Calculated properties

BaCaAg$_{4}$ in P6/mmm; r2SCAN; shortest Ag–Ag distance: 2.78 Å; shortest Ca–Ag bond length: 3.19 Å; shortest Ba–Ag bond length: 3.66 Å
CePr$_{3}$Pm$_{2}$N$_{6}$ in C2/m; r2SCAN; shortest Ce–N bond length: 2.48 Å; shortest Pm–N bond length: 2.56 Å; shortest Pr–N bond length: 2.58 Å
BaRuSnP in P4/nmm; r2SCAN+rVV10; shortest Ru–P bond length: 2.34 Å; shortest Sn–Sn distance: 2.91 Å; shortest Ba–P bond length: 3.38 Å
RbGeP in Cm; r2SCAN+rVV10; shortest P–P distance: 2.21 Å; shortest Ge–P bond length: 2.39 Å; shortest Rb–Ge bond length: 3.45 Å; shortest Rb–P bond length: 3.45 Å